Computed values

DFT (r2SCAN) predicts that Al4Na2O7 [P-3] has a formation energy per atom of -2.96 eV/atom.

SCAN gives PdAgO2 [Pmmm] a formation energy per atom of -0.44 eV/atom.

DFT (PBEsol) gives Tc5Ge2As2 [C2/m] a formation energy per atom of -0.19 eV/atom.

r²SCAN+U+rVV10 gives Ni4CuO5 [C2/m] a formation energy per atom of -1.11 eV/atom.